First-principles data

Task: estimate the r2SCAN meta-GGA result for the Cu3Si(001) surface (No. 139) (terminated by half a layer of CuSi over 2 Cu).
Answer: surface energy 1.66 J/m2

Task: estimate the HSE06 hybrid DFT result for the minrecordite CaZn(CO3)2(0001) surface (terminated by half a layer of Zn over CO3, from the bulk band edges).
Answer: electron affinity 1.35 eV

Q: What does r2SCAN+U give for the Ce2NCl3(110) surface (No. 72) (terminated by half a layer of Cl over Cl)?
A: The moment within spheres of topmost atoms (Ce) is 0.93 μB.

Task: estimate the r2SCAN meta-GGA result for MgZn3O4 (Pmn21).
Answer: energy above hull 24 meV/atom, cohesive energy 4.13 eV/atom and density 5.00 g/cm³

Q: What does r2SCAN meta-GGA give for a substitutionally disordered alloy of B0.969Al0.031As (No. 216)?
A: The mean nearest neighbour distances (B–As) is 2.08 Å and the mean nearest neighbour distances (Al–As) is 2.32 Å.

Q: What does HSE06 hybrid DFT give for La_Ca in titanite (CaTiSiO5) (No. 15) (remark: further charges may be stable)?
A: The transition level above valence band (+1/0) is 4.13 eV and the transition level below conduction band (+1/0) is 0.56 eV.

Task: estimate the r2SCAN+rVV10 result for the NaCl-type CaSe(110) surface (terminated by CaSe over CaSe).
Answer: filled surface states above valence top 0.43 eV and tensile surface stress averaged over directions 0.6 N/m

Q: What does r2SCAN meta-GGA give for the KCdZn2(BO3)2F(0001) surface (No. 163) (terminated by Zn over BO3, from the bulk band edges)?
A: The electron affinity is 2.83 eV.

Q: What does r2SCAN meta-GGA give for interstitial In diffusion in corundum Al2O3 (charge state +1) (remark: this method missed its lab check)?
A: The migration barrier (along [0 0 1]) is 1.58 eV.

Task: estimate the r2SCAN with HSE06 band edges result for Sr_Ag in tetragonal AgGaS2.
Answer: transition level above valence band (+1/0) 2.22 eV and transition level below conduction band (+1/0) 0.03 eV

Task: estimate the r2SCAN meta-GGA result for the K2U3O8(IO3)4(001) surface (No. 2) (terminated by OI (out of O3I) over 2 O (out of O3I) and I).
Answer: theoretical gap at face 2.36 eV

Q: What does r2SCAN+rVV10 give for β-HfNBr?
A: The formation energy is -1.95 eV/atom.

Q: What does r2SCAN meta-GGA give for the Ce2Pt2In(201) surface (No. 127) (terminated by half a layer of In over Ce)?
A: The moment within spheres of topmost atoms (Ce) is 1.05 μB.

Task: estimate the r2SCAN+rVV10 result for Sc2Se3 (No. 166).
Answer: layer electron affinity 4.89 eV, layer thickness between outermost nuclei 6.22 Å, layer strain when freed 0.0 %, layer spacing in the crystal 9.92 Å and shortest contact between layers 3.70 Å

Q: What does DD-RSH-CAM give for Te on Bi's site in half-Heusler YPdBi (F-43m)?
A: The transition level above valence band (+1/0) is 0.08 eV and the transition level below conduction band (+1/0) is 0.02 eV.

Task: estimate the HSE06 hybrid DFT result for the In2GeS4(001) surface (No. 62) (terminated by S over S, from the bulk band edges).
Answer: electron affinity 4.84 eV

Task: estimate the r2SCAN+U+rVV10 result for the V2Te2O7F2(010) surface (No. 2) (terminated by O over F).
Answer: cleavage energy 41.6 meV/Å², filled surface states above valence top 0.24 eV and tensile surface stress averaged over directions -0.1 N/m

Q: What does r2SCAN meta-GGA give for the (0001) surface of Y5Sn3 (P63/mcm) (ending in half a plane of Y over Y3Sn3)?
A: The surface energy is 1.04 J/m2.

Q: What does r2SCAN meta-GGA give for the La4CuO7(20-1) surface (No. 12) (terminated by O over La, from the bulk band edges)?
A: The electron affinity is 3.01 eV.

Task: estimate the r2SCAN meta-GGA result for a substitutionally disordered alloy of Be0.875Zn0.125SiN2 (No. 33).
Answer: volume 8.6 Å³/atom

Q: What does r2SCAN+rVV10 give for the Cd4ZnTe5(01-120) surface (No. 160) (terminated by Cd4ZnTe5 over Cd4ZnTe5)?
A: The mean surface energy is 0.37 J/m² and the mean tensile surface stress averaged over directions is 0.3 N/m.

Q: What does r2SCAN meta-GGA give for the Sc2Mn3Ru(001) surface (No. 12) (terminated by 3 Mn over Sc)?
A: The work function is 4.58 eV.

Task: estimate the r2SCAN+U result for LaTi2O5 (No. 59).
Answer: net magnetic moment 0.00 μB/atom

Q: What does HSE06 hybrid DFT give for neutral V_Cl in rock-salt LiCl (charge state 0, unpaired electrons: 1) (remark: this method missed its lab check)?
A: The formation energy (against half a free Cl2 molecule) is 4.73 eV.

Task: estimate the r2SCAN+rVV10 result for the (1-11) surface of Sb16Se21S3 (P-1) (ending in 4 Se over 3 Se).
Answer: filled surface states above valence top 0.10 eV and tensile surface stress averaged over directions 0.2 N/m

Task: estimate the r2SCAN+rVV10 result for a random alloy of Pt0.629Po0.371S2 (P-3m1).
Answer: volume 21.9 Å³/atom

Task: estimate the HSE06 hybrid DFT result for Te on Cd's site in HgCd7Te8 (F-43m) (site 24g at 0.0 0.25 0.25) (remark: further charges may be stable).
Answer: emission width at 300 K (electron capture at charge +1) 0.34 eV

Q: What does r2SCAN with HSE06 band edges give for Si on Al's site in BaAl4S7 (Pmn21) (site 4b at 0.12 0.67 0.4)?
A: The zero phonon line (hole capture at charge 0) is 2.97 eV, the relaxation energy (hole capture at charge 0) is 1.46 eV, the mean phonon energy (hole capture at charge 0) is 29 meV, the lower bound on the Huang Rhys factor (hole capture at charge 0) is 50.3, the classical barrier to nonradiative capture (hole capture at charge 0) is 0.39 eV and the emission peak if radiative (hole capture at charge 0) is 1.51 eV.

Q: What does r2SCAN+rVV10 give for Nb2NiTe2Se4 (C2/m)?
A: The exfoliation energy is 20.9 meV/Å², the exfoliation energy is 75 meV/atom, the layer states at Fermi level is 0.28 per eV per atom, the layer band overlap is 0.54 eV and the layer work function is 5.03 eV.

Task: estimate the r2SCAN+rVV10 with HSE06 band edges result for H_i in SrLaAsSe (No. 160).
Answer: transition level above valence band (+1/-1) 1.12 eV and transition level below conduction band (+1/-1) 0.25 eV

Q: What does r2SCAN meta-GGA give for a substitutionally disordered alloy of CaFe3CuAl8 (No. 139)?
A: The mixing energy is 7.2 meV/atom, the interaction parameter is 0.124 eV per shared site, the net spin moment is 0.43 μB/atom, the density is 4.19 g/cm³ and the volume above Vegard's law is -0.3 %.

Task: estimate the r2SCAN+rVV10 result for neutral V_Se in rock-salt SnSe (No. 225) (Se-rich).
Answer: formation energy 2.15 eV